Q: What does r2SCAN give for MgAs4 [P21/c]?
A: The incompressibility is 50 GPa.

Q: What does r²SCAN+rVV10 give for BiTe2 [C2/m]?
A: The incompressibility is 24 GPa.

Task: estimate the r²SCAN+rVV10 result for BaSrCa2Te4 [P2/m].
Answer: incompressibility 38 GPa

Q: What does r²SCAN+rVV10 give for C4H5LiO2 [C2/c]?
A: The incompressibility is 17 GPa.

Task: estimate the r2SCAN result for PrCuS2 [P2_1/c].
Answer: incompressibility 78 GPa

Task: estimate the r2SCAN result for TaNb6 [I4/mmm].
Answer: incompressibility 179 GPa

Q: What does r2SCAN give for HfZn3 [Cmcm]?
A: The incompressibility is 115 GPa.

Q: What does r2SCAN give for Sr3CaIrO6 [R-3c]?
A: The incompressibility is 113 GPa.

Task: estimate the r2SCAN result for BaPd(PO4)2 [C2/m].
Answer: incompressibility 73 GPa

Q: What does r²SCAN+rVV10 give for BaTeS3 [Pna2_1]?
A: The incompressibility is 30 GPa.

Task: estimate the r²SCAN+U result for Y2VO5 [C2/c].
Answer: incompressibility 96 GPa

Q: What does r2SCAN give for Ca3YRhO6 [R-3c]?
A: The incompressibility is 127 GPa.

Q: What does r2SCAN give for Sc3Ga5O12 [Ia-3d]?
A: The incompressibility is 181 GPa.

Q: What does r2SCAN give for Y3Rh7P4 [C2/m]?
A: The incompressibility is 175 GPa.

Q: What does r2SCAN give for SrIr2O6 [P-31m]?
A: The incompressibility is 105 GPa.

Q: What does r2SCAN give for Mg2Pd9Zn [P4/mmm]?
A: The incompressibility is 151 GPa.

Q: What does r2SCAN give for Tm6UO12 [R-3]?
A: The incompressibility is 158 GPa.

Q: What does r²SCAN+U give for NaFe2(HPO4)(PO4) [P-1]?
A: The incompressibility is 38 GPa.

Task: estimate the r2SCAN result for LaY2In9 [P4/mmm].
Answer: incompressibility 58 GPa

Task: estimate the r²SCAN+rVV10 result for C24H32CuN4O6 [P-1].
Answer: incompressibility 16 GPa

Q: What does r2SCAN give for Pd5CuSn2 [Pbam]?
A: The incompressibility is 160 GPa.

Q: What does r2SCAN give for Mg5Au4Al4 [I4/m]?
A: The incompressibility is 84 GPa.

Q: What does r²SCAN+rVV10 give for C6H6As2Cl4N2 [P-1]?
A: The incompressibility is 11 GPa.

Task: estimate the r2SCAN result for MoCr4Ir [F-43m].
Answer: incompressibility 256 GPa

Q: What does r2SCAN give for Zr4NS5 [C2/m]?
A: The incompressibility is 82 GPa.

Task: estimate the r2SCAN result for BaGd2O4 [Pnma].
Answer: incompressibility 117 GPa

Q: What does r2SCAN give for CaYCuZn [P4mm]?
A: The incompressibility is 50 GPa.

Q: What does r2SCAN give for ScHfCo2Al4 [Amm2]?
A: The incompressibility is 131 GPa.

Q: What does r2SCAN give for Zr8NbBi2 [C2/m]?
A: The incompressibility is 98 GPa.

Task: estimate the r2SCAN result for zirconium diarsenide (ZrAs2) [P4/nmm].
Answer: incompressibility 118 GPa

Q: What does r2SCAN give for La5PtGe2 [Pbam]?
A: The incompressibility is 54 GPa.

Task: estimate the r2SCAN result for HfMn2Ga4 [I4/mmm].
Answer: incompressibility 99 GPa